First-principles data

1. cubic BAs (F$\bar{4}$3m), H$_{\mathrm{i}}$-H$_{\mathrm{i}}$, charge 0, C3v symmetry: HSE06 at r2SCAN's lattice (remark: the cell may be too small) bond length r(H–As) at the defect centre (64-site cell, one-point Brillouin-zone sampling) 1.494 Å, shortest H–B bond length at the defect (64-site supercell, single k-point) 1.181 Å